DFT results

Crystal; Symmetry; System; Method; Result
orthorhombic GaMg2AgS4; Pmn2_1; temperature: 600, bands: hse06, carriers: holes, doping: 19; AMSET without the carriers' screening of phonons (r2SCAN's bands fitted to HSE06's, with spin-orbit coupling); "hole mobility at 600 K (AMSET) 1 cm2/V·s; μh (AMSET, 600 K, second-best axis) 1 cm2/V·s; POP share of the total hole scattering rate at 600 K (pure crystal) 88 %; polar optical phonon scattering rate of holes in the pure crystal at 600 K 424.4 per ps; hole mobility at p = 10¹⁹ cm⁻³ and 600 K (AMSET) 1 cm2/V·s; p-type conductivity at p = 10¹⁹ cm⁻³ and 600 K (AMSET) 1 S/cm"
orthorhombic InScS3; Fddd; temperature: 600, bands: hse06, carriers: holes, doping: 19; AMSET without the carriers' screening of phonons (r2SCAN's bands fitted to HSE06's, with spin-orbit coupling); "hole mobility at 600 K (AMSET) 3 cm2/V·s; μh (AMSET, 600 K, second-best axis) 3 cm2/V·s; POP share of the total hole scattering rate at 600 K (pure crystal) 98 %; polar optical phonon scattering rate of holes in the pure crystal at 600 K 335.3 per ps; hole mobility at p = 10¹⁹ cm⁻³ and 600 K (AMSET) 3 cm2/V·s; p-type conductivity at p = 10¹⁹ cm⁻³ and 600 K (AMSET) 5 S/cm"
ZnSc2S4; Fd-3m; -; AMSET without the carriers' screening of phonons (r2SCAN's bands fitted to HSE06's, with spin-orbit coupling); "hole mobility at 600 K (AMSET) 9 cm2/V·s; p-type PF_max (AMSET, 600 K) 10.9 μW/(cm K²); Seebeck coefficient calculated with AMSET at 600 K and a hole concentration of 10¹⁹ cm⁻³ 424 uV/K; p-type zT_max at 600 K for an assumed κ_lat 0.42; μh (AMSET, 600 K, second-best axis) 9 cm2/V·s; polar optical phonon scattering rate of holes in the pure crystal at 600 K 206.4 per ps"
ZrS2; P-3m1; -; AMSET without the carriers' screening of phonons (r2SCAN's bands fitted to HSE06's, with spin-orbit coupling); "hole mobility at 600 K (AMSET) 11 cm2/V·s; Seebeck coefficient calculated with AMSET at 600 K and a hole concentration of 10¹⁹ cm⁻³ 379 uV/K; μh (AMSET, 600 K, second-best axis) 4 cm2/V·s; polar optical phonon scattering rate of holes in the pure crystal at 600 K 236.3 per ps; POP share of the total hole scattering rate at 600 K (pure crystal) 92 %; p-type conductivity at p = 10¹⁹ cm⁻³ and 600 K (AMSET) 15 S/cm"
γ-indium(III) selenide; P6_1; -; AMSET without the carriers' screening of phonons (r2SCAN's bands fitted to HSE06's, with spin-orbit coupling); "hole mobility at 600 K (AMSET) 2 cm2/V·s; p-type PF_max (AMSET, 600 K) 3.1 μW/(cm K²); Seebeck coefficient calculated with AMSET at 600 K and a hole concentration of 10¹⁹ cm⁻³ 459 uV/K; p-type zT_max at 600 K for an assumed κ_lat 0.17; μh (AMSET, 600 K, second-best axis) 3 cm2/V·s; polar optical phonon scattering rate of holes in the pure crystal at 600 K 283.1 per ps"
Ag2Ga2SeS3; C2; -; AMSET without the carriers' screening of phonons (r2SCAN's bands fitted to HSE06's, with spin-orbit coupling); "hole mobility at 600 K (AMSET) 7 cm2/V·s; p-type PF_max (AMSET, 600 K) 7.0 μW/(cm K²); Seebeck coefficient calculated with AMSET at 600 K and a hole concentration of 10¹⁹ cm⁻³ 447 uV/K; p-type zT_max at 600 K for an assumed κ_lat 0.32; μh (AMSET, 600 K, second-best axis) 6 cm2/V·s; polar optical phonon scattering rate of holes in the pure crystal at 600 K 201.2 per ps"
BiInS3; Pnma; temperature: 600, bands: hse06, carriers: holes, doping: 19; AMSET without the carriers' screening of phonons (r2SCAN's bands fitted to HSE06's, with spin-orbit coupling); "hole mobility at 600 K (AMSET) 2 cm2/V·s; μh (AMSET, 600 K, second-best axis) 2 cm2/V·s; POP share of the total hole scattering rate at 600 K (pure crystal) 96 %; polar optical phonon scattering rate of holes in the pure crystal at 600 K 476.0 per ps; hole mobility at p = 10¹⁹ cm⁻³ and 600 K (AMSET) 2 cm2/V·s; p-type conductivity at p = 10¹⁹ cm⁻³ and 600 K (AMSET) 3 S/cm"
monoclinic Cu2SiS3; Cc; -; AMSET without the carriers' screening of phonons (r2SCAN's bands fitted to HSE06's, with spin-orbit coupling); "hole mobility at 600 K (AMSET) 16 cm2/V·s; p-type PF_max (AMSET, 600 K) 20.7 μW/(cm K²); Seebeck coefficient calculated with AMSET at 600 K and a hole concentration of 10¹⁹ cm⁻³ 507 uV/K; p-type zT_max at 600 K for an assumed κ_lat 0.79; μh (AMSET, 600 K, second-best axis) 9 cm2/V·s; polar optical phonon scattering rate of holes in the pure crystal at 600 K 78.3 per ps"
hexagonal AlGa3Se4; P6_3mc; -; AMSET without the carriers' screening of phonons (r2SCAN's bands fitted to HSE06's, with spin-orbit coupling); "hole mobility at 600 K (AMSET) 30 cm2/V·s; p-type PF_max (AMSET, 600 K) 7.3 μW/(cm K²); Seebeck coefficient calculated with AMSET at 600 K and a hole concentration of 10¹⁹ cm⁻³ 348 uV/K; p-type zT_max at 600 K for an assumed κ_lat 0.37; μh (AMSET, 600 K, second-best axis) 10 cm2/V·s; polar optical phonon scattering rate of holes in the pure crystal at 600 K 109.5 per ps"
CdGaSbTe; Pca21; temperature: 600, bands: hse06, carriers: holes, doping: 19; AMSET without the carriers' screening of phonons (r2SCAN's bands fitted to HSE06's, with spin-orbit coupling); "hole mobility at 600 K (AMSET) 53 cm2/V·s; μh (AMSET, 600 K, second-best axis) 52 cm2/V·s; POP share of the total hole scattering rate at 600 K (pure crystal) 92 %; polar optical phonon scattering rate of holes in the pure crystal at 600 K 57.5 per ps; hole mobility at p = 10¹⁹ cm⁻³ and 600 K (AMSET) 43 cm2/V·s; p-type conductivity at p = 10¹⁹ cm⁻³ and 600 K (AMSET) 69 S/cm"
rhombohedral Sr4Se3S; R-3m; -; AMSET without the carriers' screening of phonons (r2SCAN's bands fitted to HSE06's, with spin-orbit coupling); "hole mobility at 600 K (AMSET) 4 cm2/V·s; p-type PF_max (AMSET, 600 K) 2.4 μW/(cm K²); Seebeck coefficient calculated with AMSET at 600 K and a hole concentration of 10¹⁹ cm⁻³ 384 uV/K; p-type zT_max at 600 K for an assumed κ_lat 0.13; μh (AMSET, 600 K, second-best axis) 5 cm2/V·s; polar optical phonon scattering rate of holes in the pure crystal at 600 K 418.3 per ps"
monoclinic SbS2; P2_1; -; AMSET without the carriers' screening of phonons (r2SCAN's bands fitted to HSE06's, with spin-orbit coupling); "hole mobility at 600 K (AMSET) 8 cm2/V·s; p-type PF_max (AMSET, 600 K) 4.7 μW/(cm K²); Seebeck coefficient calculated with AMSET at 600 K and a hole concentration of 10¹⁹ cm⁻³ 392 uV/K; p-type zT_max at 600 K for an assumed κ_lat 0.24; μh (AMSET, 600 K, second-best axis) 6 cm2/V·s; polar optical phonon scattering rate of holes in the pure crystal at 600 K 227.0 per ps"
monoclinic AlBi3S6; P2_1/m; temperature: 600, bands: hse06, carriers: holes, doping: 19; AMSET without the carriers' screening of phonons (r2SCAN's bands fitted to HSE06's, with spin-orbit coupling); "hole mobility at 600 K (AMSET) 2 cm2/V·s; μh (AMSET, 600 K, second-best axis) 3 cm2/V·s; POP share of the total hole scattering rate at 600 K (pure crystal) 90 %; polar optical phonon scattering rate of holes in the pure crystal at 600 K 472.3 per ps; hole mobility at p = 10¹⁹ cm⁻³ and 600 K (AMSET) 2 cm2/V·s; p-type conductivity at p = 10¹⁹ cm⁻³ and 600 K (AMSET) 3 S/cm"
orthorhombic ZnGeAsP; I2_12_12_1; -; AMSET without the carriers' screening of phonons (r2SCAN's bands fitted to HSE06's, with spin-orbit coupling); "hole mobility at 600 K (AMSET) 151 cm2/V·s; Seebeck coefficient calculated with AMSET at 600 K and a hole concentration of 10¹⁹ cm⁻³ 378 uV/K; μh (AMSET, 600 K, second-best axis) 145 cm2/V·s; polar optical phonon scattering rate of holes in the pure crystal at 600 K 22.5 per ps; POP share of the total hole scattering rate at 600 K (pure crystal) 85 %; best-to-worst-axis S²σ ratio at 600 K from AMSET, at the hole concentration that maximises the best-axis S²σ 1.0"
monoclinic Al2Cu2Te3S; C2; -; AMSET without the carriers' screening of phonons (r2SCAN's bands fitted to HSE06's, with spin-orbit coupling); "hole mobility at 600 K (AMSET) 39 cm2/V·s; p-type PF_max (AMSET, 600 K) 16.5 μW/(cm K²); Seebeck coefficient calculated with AMSET at 600 K and a hole concentration of 10¹⁹ cm⁻³ 378 uV/K; p-type zT_max at 600 K for an assumed κ_lat 0.57; μh (AMSET, 600 K, second-best axis) 32 cm2/V·s; polar optical phonon scattering rate of holes in the pure crystal at 600 K 61.0 per ps"
tetragonal CdAg2SiTe4; I-4; temperature: 600, bands: hse06, carriers: holes, doping: 19; AMSET without the carriers' screening of phonons (r2SCAN's bands fitted to HSE06's, with spin-orbit coupling); "hole mobility at 600 K (AMSET) 35 cm2/V·s; μh (AMSET, 600 K, second-best axis) 33 cm2/V·s; POP share of the total hole scattering rate at 600 K (pure crystal) 89 %; polar optical phonon scattering rate of holes in the pure crystal at 600 K 73.7 per ps; hole mobility at p = 10¹⁹ cm⁻³ and 600 K (AMSET) 28 cm2/V·s; p-type conductivity at p = 10¹⁹ cm⁻³ and 600 K (AMSET) 45 S/cm"